Calculated properties

Calculations on cubic N4Sc3Ti (space group Pm-3m) (element: Ti) with r2SCAN, harmonic yield an RMS displacement of Ti along one axis at 298 K (r2SCAN) of 0.066 Å.